Computed values

fluorinated w-ZnO(10-10) (11.9 F/nm²), ligand transfer F* + SOCl2 → Cl* + SOFCl, which hands Cl to a top Zn atom (originally bonded to 4 F and 1 O), surface area of 1.34 nm² per cell; r2SCAN+rVV10 (remark: the product has a lower form; the surface is metastable, as it has a lower form); length of the new Cl-Zn bond in the product: 2.61 Å